Computed values

## monoclinic HfO2 (space group P21/c, no. 14), Zr–Ta complex (ZrHf–TaHf), charge 0, spin 1/2, about C1 symmetry, nucleus: Hf with 7 O at 2.04 to 2.25 Å, 3.42 Å from the atom with the most spin
PBEsol on HSE06 geometries results
remark: hardly checked against measurements for such a metal; the isotropic part lacks core polarization
isotropic ¹⁷⁷Hf hyperfine coupling a: 26.4 MHz
axial ¹⁷⁷Hf hyperfine coupling b (A∥ = a + 2b): -0.58 MHz

## amorphous In-Ga-Zn oxide (In:Ga:Zn = 2:1:1), Zn atom (bonded to 4 O; 2.15 Å from the defect) at an O vacancy with one H 3.1 Å away (charge -1; as H on metal; the missing O was bonded to 1 Ga and 2 Zn; the metals nearest to the vacant site are Zn at 1.6 Å, Ga at 1.6 Å, Zn at 2.2 Å, Zn at 2.6 Å and In at 3.3 Å)
r2SCAN meta-GGA results
remark: not checked against measurements; a learned potential made the glass; the structure isn't a minimum in HSE06; it may ionize in a larger cell; metals trap two of the electrons, and in HSE06 such forms are almost never as stable as charge +1; without the cell's charged background, about 0.2 eV higher per unit of positive charge; with the core hole its sign may differ
initial-state Zn 1s binding-energy shift (relative to its element's mean in the defect-free film): -0.01 eV
initial-state Zn 1s binding-energy shift (relative to the same atom without the defect): -0.01 eV